## C12H10Cl2N6O8 (space group P-1)
r2SCAN+rVV10 results
electrons per atom (filled shells, N 2p): 3.2
band centre from the valence band top (filled shells, N 2p): -5.54 eV
electrons per atom (filled shells, Cl 3p): 1.4
band centre from the valence band top (filled shells, Cl 3p): -7.99 eV

## tetragonal GaYLa2C (space group No. 123)
r2SCAN results
electrons per atom (filled shells, Ga 4p): 2.5
band centre from the Fermi level (filled shells, Ga 4p): -0.88 eV
electrons per atom (filled shells, C 2p): 3.2
band centre from the Fermi level (filled shells, C 2p): -1.82 eV

## tetragonal InPt5Ni2La2 (space group No. 127)
r2SCAN results
electrons per atom (filled shells, La 5d): 2.2
band centre from the Fermi level (filled shells, La 5d): -3.35 eV
electrons per atom (filled shells, La 4f): 0.3
band centre from the Fermi level (filled shells, La 4f): -2.17 eV
electrons per atom (filled shells, Ni 3d): 8.9
band centre from the Fermi level (filled shells, Ni 3d): -1.43 eV

## MnGa2MoO6 (space group C2/c)
r2SCAN+U results
electrons per atom (filled shells, Mo 4d): 3.7
band centre from the valence band top (filled shells, Mo 4d): -3.83 eV
electrons per atom (filled shells, O 2p): 5.0
band centre from the valence band top (filled shells, O 2p): -4.04 eV

## trigonal Au3KSeS (space group No. 156)
r2SCAN+rVV10 results
electrons per atom (filled shells, K 3p): 6.0
band centre from the valence band top (filled shells, K 3p): -14.48 eV
electrons per atom (filled shells, Au 5d): 9.6
band centre from the valence band top (filled shells, Au 5d): -3.85 eV
electrons per atom (filled shells, Se 4p): 4.7
band centre from the valence band top (filled shells, Se 4p): -3.47 eV

## monoclinic GaPdSr (space group No. 14)
r2SCAN results
electrons per atom (filled shells, Pd 4d): 9.4
band centre from the Fermi level (filled shells, Pd 4d): -3.06 eV
electrons per atom (filled shells, Ga 4s): 1.4
band centre from the Fermi level (filled shells, Ga 4s): -6.17 eV
electrons per atom (filled shells, Ga 4p): 2.5
band centre from the Fermi level (filled shells, Ga 4p): -1.95 eV

## tetragonal AlIn4Zn3Ba2 (space group No. 115)
r2SCAN results
electrons per atom (filled shells, In 5p): 2.8
band centre from the Fermi level (filled shells, In 5p): -2.30 eV
electrons per atom (filled shells, Al 3p): 2.4
band centre from the Fermi level (filled shells, Al 3p): -2.98 eV

## tetragonal Ca4Sb2N (space group No. 139)
r2SCAN+rVV10 results
electrons per atom (filled shells, Sb 5s): 1.8
band centre from the Fermi level (filled shells, Sb 5s): -7.99 eV
electrons per atom (filled shells, Sb 5p): 4.8
band centre from the Fermi level (filled shells, Sb 5p): -1.00 eV
electrons per atom (filled shells, N 2p): 4.8
band centre from the Fermi level (filled shells, N 2p): -1.18 eV

## triclinic C13H11FeNO (space group No. 2)
r2SCAN+rVV10 results
electrons per atom (filled shells, C 2p): 2.8
band centre from the valence band top (filled shells, C 2p): -5.23 eV
electrons per atom (filled shells, O 2p): 4.6
band centre from the valence band top (filled shells, O 2p): -3.80 eV

## tetragonal Cu4MgSb2 (space group No. 136)
r2SCAN results
electrons per atom (filled shells, Cu 3d): 9.8
band centre from the Fermi level (filled shells, Cu 3d): -3.50 eV
electrons per atom (filled shells, Sb 5s): 1.7
band centre from the Fermi level (filled shells, Sb 5s): -10.14 eV
electrons per atom (filled shells, Sb 5p): 4.3
band centre from the Fermi level (filled shells, Sb 5p): -3.76 eV

## monoclinic SbSCl9 (trichlorosulfonium hexachloroantimonate) (space group No. 12)
r2SCAN+rVV10 results
electrons per atom (filled shells, Sb 5s): 1.3
band centre from the valence band top (filled shells, Sb 5s): -10.16 eV
electrons per atom (filled shells, Sb 5p): 2.2
electrons per atom (filled shells, S 3p): 3.2
electrons per atom (filled shells, Cl 3p): 5.3
band centre from the valence band top (filled shells, Cl 3p): -1.79 eV

## monoclinic Zr4GeTe4 (space group No. 12)
r2SCAN+rVV10 results
electrons per atom (filled shells, Zr 4d): 3.1
band centre from the Fermi level (filled shells, Zr 4d): -2.76 eV
electrons per atom (filled shells, Ge 4s): 1.3
band centre from the Fermi level (filled shells, Ge 4s): -9.29 eV
electrons per atom (filled shells, Ge 4p): 3.1
band centre from the Fermi level (filled shells, Ge 4p): -3.05 eV

## monoclinic IrFeRbO6 (space group No. 5)
r2SCAN+U results
electrons per atom (filled shells, O 2p): 4.8
band centre from the valence band top (filled shells, O 2p): -3.12 eV

## hexagonal V3C2P (space group No. 194)
r2SCAN results
electrons per atom (filled shells, V 3d): 3.9
band centre from the Fermi level (filled shells, V 3d): -3.44 eV
electrons per atom (filled shells, C 2p): 3.3
band centre from the Fermi level (filled shells, C 2p): -4.75 eV
electrons per atom (filled shells, P 3p): 3.6
band centre from the Fermi level (filled shells, P 3p): -4.62 eV

## triclinic Ni7Li4O14 (space group No. 2)
r2SCAN+U results
electrons per atom (filled shells, Ni 3d): 8.0
band centre from the valence band top (filled shells, Ni 3d): -3.71 eV
electrons per atom (filled shells, O 2p): 5.0
band centre from the valence band top (filled shells, O 2p): -3.35 eV

## CaMgSi (space group P21/m)
r2SCAN results
electrons per atom (filled shells, Si 3p): 4.4
band centre from the valence band top (filled shells, Si 3p): -1.96 eV

## ZrVIr (space group Imma)
r2SCAN results
electrons per atom (filled shells, Zr 4d): 3.1
band centre from the Fermi level (filled shells, Zr 4d): -2.33 eV
electrons per atom (filled shells, V 3d): 3.9
band centre from the Fermi level (filled shells, V 3d): -1.87 eV
electrons per atom (filled shells, Ir 5d): 7.9
band centre from the Fermi level (filled shells, Ir 5d): -3.67 eV

## monoclinic Rh6MgB5 (space group No. 12)
r2SCAN results
electrons per atom (filled shells, Rh 4d): 8.2
band centre from the Fermi level (filled shells, Rh 4d): -3.35 eV
electrons per atom (filled shells, B 2p): 2.4
band centre from the Fermi level (filled shells, B 2p): -4.60 eV

## SrVOF5 (space group Pbcm)
r2SCAN results
electrons per atom (filled shells, V 3d): 2.7
band centre from the valence band top (filled shells, V 3d): -3.00 eV
electrons per atom (filled shells, O 2p): 4.4
band centre from the valence band top (filled shells, O 2p): -1.23 eV
electrons per atom (filled shells, F 2p): 5.6
band centre from the valence band top (filled shells, F 2p): -1.99 eV

## monoclinic NH4ScAs2O7 (space group No. 14)
r2SCAN results
electrons per atom (filled shells, As 4s): 0.5
band centre from the valence band top (filled shells, As 4s): -8.29 eV
electrons per atom (filled shells, As 4p): 1.2
band centre from the valence band top (filled shells, As 4p): -4.42 eV
electrons per atom (filled shells, O 2p): 5.0
band centre from the valence band top (filled shells, O 2p): -2.07 eV

## Yb(NO3)3 (space group P21/c)
r2SCAN+rVV10 results
electrons per atom (filled shells, Yb 5d): 1.2
band centre from the valence band top (filled shells, Yb 5d): -5.22 eV
electrons per atom (filled shells, Yb 4f): 13.1
band centre from the valence band top (filled shells, Yb 4f): -1.44 eV
electrons per atom (filled shells, N 2p): 1.8
band centre from the valence band top (filled shells, N 2p): -7.76 eV

## monoclinic Rh4TiHf2As4 (space group No. 6)
r2SCAN results
electrons per atom (filled shells, Hf 5d): 3.0
band centre from the Fermi level (filled shells, Hf 5d): -3.06 eV
electrons per atom (filled shells, Ti 3d): 2.9
band centre from the Fermi level (filled shells, Ti 3d): -1.99 eV
electrons per atom (filled shells, Rh 4d): 8.3
band centre from the Fermi level (filled shells, Rh 4d): -3.05 eV

## tetragonal ordered LaMg0.5Zn1.5Ag2 (space group No. 115)
r2SCAN results
electrons per atom (filled shells, Zn 3d): 10
band centre from the Fermi level (filled shells, Zn 3d): -7.42 eV

## trigonal HfInLiBr6 (space group No. 163)
r2SCAN+rVV10 results
electrons per atom (filled shells, In 5s): 1.9
band centre from the valence band top (filled shells, In 5s): -2.45 eV
electrons per atom (filled shells, In 5p): 0.8
electrons per atom (filled shells, Hf 5d): 2.5
electrons per atom (filled shells, Br 4p): 5.4
band centre from the valence band top (filled shells, Br 4p): -2.86 eV